With r²SCAN ΔSCF on r²SCAN+rVV10 geometries, we obtain for a surface Hf atom (bonded to 5 O and F, and to F of the adsorbate; 3.2 Å below the adsorbate-free surface's top heavy atom) beside reacted HF (split into F (on Hf) and H (on O)) on non-crystalline HfO₂ carrying 6.7 fluorine atoms per nm² of surface (surface coverage 0.84 nm⁻²) (remark: its lab check passed, but had no case like this; one small patch, and a learned potential made the glass; the surface is metastable, as it has a lower form; other products may be lower; less sure for a transition metal in a compound) a ΔBE(Hf 4f7/2) vs. the substrate peak of 0.51 eV, an initial-state contribution to the Hf 4f7/2 core-level shift relative to the substrate peak of 0.23 eV and a final-state (screening) contribution to the Hf 4f7/2 binding energy shift from the substrate line of 0.28 eV.